Simulation summary

Calculations on gaseous CF⁻ (triplet, anion of: carbon monofluoride) with ωB97M-V//ωB97X-D3(BJ) (remark: the singlet is spin-contaminated, so the true gap is probably about twice this) yield a relative electronic energy of the singlet (triplet = 0) of 0.45 eV.
Calculations on gaseous NI2⁻ (triplet, in loosely held pieces, anion of: nitrogen diiodide) with PBE0-D3(BJ)//ωB97X-D3(BJ) yield a relative electronic energy of the singlet (triplet = 0) of 0.35 eV.